First-principles data

Hf3Se2S4, 2D form; revPBE (remark: doubtful: it includes the strain energy of another functional's geometry); energy of mixing from HfSe2 and HfS2 as such sheets: -0.200 meV/atom
ScGaAl2N4 (P4mm), (110) surface, 10.7 Å film; DFT-LDA; ionization potential: 4.45 eV
alpha-SnO (P4/nmm), Ga substituting for Sn, 1-in-16 doping, with -0.75% equibiaxial strain parallel to (001); r2SCAN meta-GGA (remark: doubtful: it includes the strain energy of another functional's geometry); substitution energy: 0.48 eV
Mn2PdNi, thin (110)-oriented layer, thickness: approx. 8 Å, indexing: ordered cell, substitution: Co for outermost Mn; DFT (PBEsol); density of states within about 0.2 eV of the Fermi level: 1.122 states/eV per atom; spin polarisation near the Fermi level: -68.08 %; largest spin moment on one atom: 3.377 μB